Computed values

Q: What does RPBE//r2SCAN+rVV10 give for the etch step (*Si)2SiCl2 + Cl2(g) → (*Si)SiCl3 + *SiCl (Cl2 breaking the Si-Si back bond; once the site has reacted with 1 Cl2) on Si(100) 2×1 with both atoms of every dimer bearing one Cl (periodic surface cell, 1.18 nm² in area) (remark: not checked against measurements; includes the strain of a crowded layer)?
A: The pre-reaction adsorption energy, negative for a bound state is 0.14 eV and the E(product) − E(separated reactants) is -1.48 eV.

Task: estimate the HSE06-D3(BJ)//r2SCAN+rVV10 result for the reaction O-Ru(C5H5)* + H2O → O-Ru(OH)* + CpH (co-reactant's ligand exchange; following O-H* + RuCp2 → O-Ru(C5H5)* + CpH; the grafted Ru is bonded to one O and one OH of the surface) on α-cristobalite SiO2(101) with 4.9 Q3 silanols (single Si-OH) per nm² (slab model with a 1.63 nm² lateral cell) (remark: not checked against measurements).
Answer: adsorption energy prior to reaction, negative for binding -0.95 eV, E_rxn (separated products vs. separated reactants) 2.34 eV, reaction energy excluding product desorption (separated reactants to adsorbed products) 0.23 eV and energy cost of desorbing the gaseous product from the surface 2.11 eV

Q: What does ωB97M-V//r2SCAN+rVV10 give for the reaction BCl3(g) + H* → BCl2* + HCl(g) (exchange with a surface group; the two bonds swap partners) at a surface Ge atom next to Si on H/Si(001)-(2×1) (slab model with a 2.36 nm² lateral cell) (remark: not checked against measurements)?
A: The adsorption energy prior to reaction, negative for binding is -0.32 eV, the E_rxn (separated products vs. separated reactants) is 0.48 eV, the reaction energy excluding product desorption (separated reactants to adsorbed products) is 0.28 eV and the energy cost of desorbing the gaseous product from the surface is 0.20 eV.

Q: What does rev-vdW-DF2//r2SCAN+rVV10 give for the reaction SiH2Cl2(g) → SiHCl2* + H* (dissociative adsorption; SiHCl2 goes to the C atom and H to the Si atom) at an atom of a step's edge and the lower terrace's nearest (bare C and bare Si) on otherwise H-terminated 4H-SiC(0001) with bilayer steps (slab model with a 2.62 nm² lateral cell) (remark: not checked against measurements)?
A: The adsorption energy prior to reaction, negative for binding is -0.54 eV and the energy of the product relative to the separated reactants is -3.24 eV.